First-principles data

When Mo substituting for Al at the Σ3 (112)[1-10] symmetric tilt grain boundary in CsCl-type NiAl (substituting on the most open Al site, one solute atom per 0.80 nm²) is calculated with r²SCAN (remark: not checked against measurements), the ΔE_seg from a substitutional site in bulk NiAl (negative = attractive) is -0.15 eV.
We ran ωB97M-V/SMD//B3LYP-D4 on OH⁻ attack on a Zr(OH)₂F-OZr(OH)₃ cluster representing ZrO₂ with Zr–O bond rupture in aqueous medium (3 additional explicit water molecules, 1 M etchant, hydrolysis) (remark: this method missed its lab check; the metal has fewer neighbors than in many solids, so may react far more easily than its film; the metal may hold too few waters; ωB97M-V's barriers on metals are below measured ones; forms with a further bridge, which can be much lower, were left out) and found that its ΔE‡_elec(gas) contribution to ΔG‡ (25 °C) is 42.4 kJ/mol, its solvation part of ΔG_act (continuum model, T = 25 °C) is 4.8 kJ/mol, its zero-point energy contribution to the Gibbs free energy of activation at 25 °C is 2.9 kJ/mol, its thermal correction to ΔH‡ at 25 °C (ZPE not included) is -5.8 kJ/mol and its entropic contribution (−TΔS‡) to the Gibbs free energy of activation at 25 °C is 11.3 kJ/mol.
When a Kᵢ center in beta-silicon nitride is calculated with r²SCAN, the Bader charge of the K atom in charge state +1 is 0.74 e.
When the reaction RuO4 → RuO3* + O* (dissociative adsorption) on clean Cu(111) (lateral cell area of 0.88 nm²) is calculated with r2SCAN+rVV10 (remark: this method missed its lab check on barriers; a higher saddle may lie on the way; a structure isn't fully relaxed; the saddle covers only a later part of the step), the forward reaction barrier from the adsorbed state is 0.75 eV, the relative energy of the transition state (zero = separated reactants) is -2.87 eV and the reverse reaction barrier is 0.14 eV.
When the reaction MoO2(acac)2 → C10H13MoO6* + H* (by C-H scission; MoO2(acac)2 = bis(acetylacetonato)dioxomolybdenum) at a full inhibitor layer of aniline (bound by aniline → C6H6N* + ½ H2; 2.0 per nm²), less one molecule per cell, on clean W(110) (surface cell area 1.48 nm², p = 10 Pa) is calculated with transition-state theory on r2SCAN+rVV10 (remark: not checked against measurements; with estimated vibrations), the Arrhenius parameter E_a for the rate constant from the adsorbed state at 250 °C is 0.25 eV, the log10(ν / s⁻¹) of the reaction out of the adsorbed state at 250 °C is 13.1, the log10(k/s⁻¹) from the adsorbed state at 250 °C is 10.6, the log10(k_rev/s⁻¹) at 250 °C is 4.1 and the log10 γ (γ = reaction probability per collision) at 250 °C is 0.0.
We ran scalar-relativistic r2SCAN on an isolated pair of neutral Mg and Y atoms (lowest electronic state found, head-on collision, by centre-of-mass energy) (remark: not checked against measurements) and found that its minimum interatomic separation R_min in a collision at 1 eV is 2.326 Å, its minimum interatomic separation R_min in a collision at 3 eV is 2.043 Å, its minimum interatomic separation R_min in a collision at 10 eV is 1.656 Å, its minimum interatomic separation R_min in a collision at 30 eV is 1.328 Å, its minimum interatomic separation R_min in a collision at 100 eV is 0.994 Å and its minimum interatomic separation R_min in a collision at 300 eV is 0.717 Å.
We ran ωB97M-V/C-PCM//B3LYP-D4 on the cleavage of the Ge–H bond in the germanium cluster model GeH(GeH₃)₂–H by HF in aqueous solution (1 further explicit water, etchant at 1 mol/L, direct path with no adduct) (remark: this method missed its lab check; ωB97M-V's barriers for Ge and SiGe are far above those from measured etch rates) and found that its ΔG‡(25 °C, largest rise from reactants or any earlier minimum) is 177.0 kJ/mol and its per-bond log10 TST rate (rate in s⁻¹) for 1 M etchant at T = 25 °C is -18.2.
When gaseous AsOBr2 (name: dibromooxoarsenic) is calculated with ωB97M-V without VV10//ωB97X-D3(BJ) (remark: not checked against measurements), the static electronic polarizability (α_xx + α_yy + α_zz)/3 is 12.4 Å^3.
We ran CCSD(T)//PBE0-D3(BJ) on the gas-phase reaction In(OtBu) → In + OtBu (remark: not checked against measurements; spin-orbit coupling is treated only roughly) and found that its DH_298 (bond dissociation enthalpy) is 347.0 kJ/mol.
We ran ωB97M-V//PBE0-D3(BJ) on gaseous Ag(acnac) (acnac: 4-methylamino-3-penten-2-onato) and found that its electronic ground-state spin multiplicity is 1.
When a rock-salt MgO supercell with 1 of its 16 Mg atoms replaced by Be ((001) film at -2% biaxial strain, space group Cm, pseudocubic axes a ≤ b, single domain at 0 K and fixed strain) is calculated with LDA (remark: the same calculation in r2SCAN+rVV10 missed its lab check; r2SCAN+rVV10 misses the rise in permittivity seen in real (Be,Mg)O films), the lowest principal static dielectric constant is 9.32, the middle eigenvalue of ε_static is 10.2 and the max. principal static k-value is 12.2.
When the gas-phase dissociation PFBr → PBr + F is calculated with B2GP-PLYP-D3(BJ)//ωB97X-D3(BJ) (remark: not checked against measurements), the BDE(0 K) is 4.72 eV.
When the dissociation of adsorbed CH₂C(CH)OH into adsorbed CH₂C(CH)O and H on Ru(10-11) is calculated with optB88-vdW//rev-vdW-DF2 (remark: the same calculation in rev-vdW-DF2 missed its lab check), the reaction barrier measured from the adsorbed reactant is 0.72 eV.
When the dissociation of adsorbed Ru(PF₃)₄ into adsorbed Ru(PF₃)₃ and adsorbed PF₃ on the Ru/Si-terminated (110) surface of CsCl-type RuSi is calculated with rev-vdW-DF2 (remark: this method puts whole depositions too far uphill), the ΔE of reaction with adsorbates at infinite separation is -1.55 eV.
When the reaction [C5H9O2]* + Hf(NMe2)4 → NMe2* + [C5H9O2]Hf(NMe2)3 (Hf(NMe2)4 = tetrakis(dimethylamido)hafnium) at a full inhibitor layer of pivalic acid (bound by tBuCOOH + OH* → C5H9O2* + H2O; 2.8 per nm²) on amorphous SiO₂ surface bearing 4.1 OH groups per nm² (slab cell with a surface area of 1.45 nm²) is calculated with optB88-vdW//r2SCAN+rVV10 (remark: not checked against measurements; one patch of a glass that a learned potential made; the slab has a lower form), the ΔE_r for forming the adsorbed products from the non-interacting reactants is -1.78 eV and the reaction energy including product desorption, relative to the separated reactants is -0.09 eV.
When diffusion of interstitial oxygen in fcc nickel (path: the lowest for long-range travel) is calculated with PBEsol (remark: a rival form or path lies close; the same calculation in RPBE missed its lab check), the lowest eigenvalue of the saddle-point elastic dipole tensor relative to the orientation-averaged ground state (positive for lattice expansion) is -7.9 eV, the second-largest eigenvalue of the migration dipole tensor P_sad − ⟨P_gs⟩, ground state averaged over its orientations, positive sign for dilation is 3.5 eV and the largest principal value of the saddle-point elastic dipole tensor relative to the orientationally averaged ground-state dipole tensor (positive for lattice expansion) is 3.5 eV.
We ran PBEsol ΔSCF on r2SCAN geometries on Cl on S's site next to a vacancy of S in 2H-WS2 (P63/mmc) (2H polytype, at the measured lattice, charge -1, atom: S with 3 W at 2.40 to 2.46 Å and 1 Cl at 3.10 Å, 3.1 Å from the defect) (remark: such values missed their lab check, which had only other elements) and found that its S 2p core-electron binding energy shift (ΔCEBE) relative to the pristine lattice is -0.60 eV.
We ran transition-state theory on r2SCAN-D4//PBE0-D3(BJ) on the gas-phase reaction Co(EtCp)2 + H2O → Co(EtCp)(OH) + EtCpH (remark: not checked against measurements; the saddle lies below the separated products; a ground state's spin is unsure; the products need a change of spin; the barrier from the reactants' complex may be much higher) and found that its log10 k_eff (s⁻¹) per molecule at 100 Pa co-reactant pressure and 200 °C is -7.9, its log10 k_eff (s⁻¹) per molecule at 100 Pa co-reactant pressure and 300 °C is -6.1 and its log10 k_eff (s⁻¹) per molecule at 100 Pa co-reactant pressure and 400 °C is -4.8.
We ran PBEsol ΔSCF on HSE06 geometries on an Al atom (bonded to 1 H at 1.68 Å and 4 O at 1.79 to 1.96 Å; bonded to the added H; 1.6 Å into the amorphous Al2O3 from the interface) at interstitial H (charge -1; 2.2 Å into the amorphous Al2O3 from the interface) in a stack of a-Al₂O₃ on a-SiO₂ (remark: atoms' shifts narrowly missed their lab check; one small model of the interface; includes a wider rearrangement of the stack; the frozen core made Al's shifts 12% off in test molecules) and found that its ΔE_B(Al 2p) relative to the same atom in the defect-free system is -0.78 eV, its initial-state part of the defect-induced Al 2p BE shift (same atom, with vs. without the defect) is -0.54 eV and its final-state relaxation contribution to the Al 2p BE shift vs. the same atom with no defect is -0.24 eV.
We ran transition-state theory with Eckart tunneling on ωB97M-V//ωB97X-D3(BJ) on the gas-phase reaction HF + Si(NH2)3 → H + SiF(NH2)3 (second reactant: a molecular model of a K centre, which is a threefold Si with an unpaired electron; surface modeled: silicon nitride) (remark: not checked against measurements) and found that its decadic logarithm of the reaction rate constant in cm³ per molecule per second at 100 °C in the high-pressure limit is -18.4, its decadic logarithm of the reaction rate constant in cm³ per molecule per second at 200 °C in the high-pressure limit is -17.3, its decadic logarithm of the reaction rate constant in cm³ per molecule per second at 300 °C in the high-pressure limit is -16.6 and its decadic logarithm of the reaction rate constant in cm³ per molecule per second at 400 °C in the high-pressure limit is -16.1.
When a Na(Hf) center in monoclinic hafnium oxide (N↑ − N↓ equivalent to 1 μB at q = 0 and 0 μB at q = -1, higher-lying local minimum at q = -1) is calculated with r²SCAN (remark: the host also self-traps holes; such energies were too low in their lab check), the E_opt (vertical), hole photoionization to the valence band from charge 0 is 2.32 eV.
When a Cr(Co) center in fluorite-type cobalt disilicide is calculated with PBEsol (remark: not checked against measurements), the trace of the relaxation volume tensor is 5.0 Å^3, the local moment of the impurity atom is 0.0 μ_B, the change in total magnetic moment due to the defect is 0.0 μ_B, the min. slope of formation energy vs. (001) in-plane biaxial tensile strain across orientational variants of the defect is -154 meV/%, the maximum dE_f/dε over defect orientations for biaxial tensile strain in the (001) plane is 7 meV/% and the minimum ∂E_form/∂ε over orientations, uniaxial tension along [100] with lateral relaxation is -48 meV/%.
When the gas-phase dissociative electron attachment e⁻ + InMe2(O2CH) → InMe2⁻ + O2CH is calculated with ωB97M-V//ωB97X-D3(BJ) (remark: not checked against measurements), the reaction threshold energy from thermochemistry at 0 K is 3.51 eV.
When gaseous Sc(OH) (name: hydroxoscandium) is calculated with PBE0-D3(BJ)//ωB97X-D3(BJ) (remark: not checked against measurements; not a one-electron transition, so may not be a spectrum's first strong band), the vertical IE is 6.08 eV.
We ran r²SCAN on Cl interstitial in 2:1:1 (In:Ga:Zn) amorphous In-Ga-Zn oxide (at a site where it rests at charge -1 as a chloride ion, with Cl bonded to Zn at 2.34 Å, Zn at 2.37 Å, Ga at 2.69 Å, Fermi level at the conduction band minimum, against ½Cl2) (remark: a learned potential made the glass; not checked against measurements; one site in one model) and found that its E_f (q = -1) is -0.57 eV.
When the etch step (*Si)2(*SiH)Ge(OH) + H2O(g) + H2O(g) → (*Si)(*SiH)Ge(OH)2 + *SiH + H2O(g) (H2O breaking the Ge-Si back bond, with a second H2O as the proton's relay) on Si₀.₅Ge₀.₅(100)(2×1) with two H per dimer (one on each atom) (Ge site with initial bond lengths Ge-O 1.81 Å and Ge-Si 2.40, 2.41, 2.46 Å, breaking the 2.41 Å bond, 1.22 nm² cell) is calculated with HSE06-D3(BJ)//r2SCAN+rVV10 with a ωB97M-V cluster correction (remark: not checked against measurements; one random arrangement of the alloy), the pre-reaction coadsorption energy of the two molecules (negative values indicate binding) is -0.92 eV, the energy of reaction for infinitely separated reactants and products is 0.31 eV, the relative energy of the adsorbed product state (separated reactants = 0) is -0.17 eV and the desorption energy E_des of the volatile product is 0.48 eV.
We ran DD-RSH-CAM on a Zr(In) center in zinc-blende indium phosphide (remark: less sure for a partly filled d or f shell; this method missed its lab check) and found that its transition level ε(+/0) measured from the VBM is 1.44 eV and its transition level ε(+/0) measured down from the CBM is 0.01 eV.
We ran r2SCAN on HSE06 geometries on Al on Si's site next to Au on Si's site in diamond cubic Si (Fd-3m) (charge +1, spin 1/2, about Cs symmetry, nucleus: Si with 4 Si at 2.35 to 2.36 Å, 3.77 Å from the atom with the most spin) (remark: the isotropic part lacks core polarization) and found that its Si-29 contact hyperfine constant is -11.2 MHz and its anisotropic ²⁹Si hyperfine constant b (A∥ = a + 2b) is -3.08 MHz.
When V_O defect in the interface region of a-HfO₂ on a-InGa₃Zn₂O₈ (3-coordinated site (all Hf) in a-HfO₂, 1.0 Å away from interface 1, E_F at the top of the a-InGa₃Zn₂O₈ valence band, μ set by molecular O₂) is calculated with HISS (remark: one site in one model; not checked against measurements), the E_f (q = +1) is 2.23 eV and the E_f (q = 0) is 6.83 eV.
When the reaction Sn (second layer) + Si (top layer) → Sn (top layer) + Si (second layer) (direct exchange between the top two layers; the two bonded atoms swap places directly, with no adatom or vacancy to help) on clean Si(001)-2×1, strained by −3.0% in its plane (2.22 nm² cell) is calculated with RPBE//r2SCAN+rVV10 (remark: not checked against measurements), the forward activation energy is 0.91 eV and the reverse reaction barrier is 1.80 eV.
We ran LAK on r2SCAN geometries on an O atom (bonded to 3 In and 1 Ga; 3.45 Å from the defect) at interstitial H (charge -1; as H on metal; nearest metals In at 1.8 Å, In at 2.0 Å, Ga at 2.8 Å, In at 3.0 Å and Ga at 3.7 Å) in non-crystalline In-Ga oxide of metal composition In:Ga = 3:1 (remark: such values missed their lab check; a learned potential made the glass; usually not the lowest form at this charge) and found that its ¹⁷O QCC (C_Q) is -2.92 MHz.
We ran r2SCAN+SOC on PtSn4-type Sn₄Ir (r²SCAN meta-GGA geometry, axes labelled b, a, c from longest to shortest) and found that its average Fermi velocity is 6.78 ×10⁵ m/s.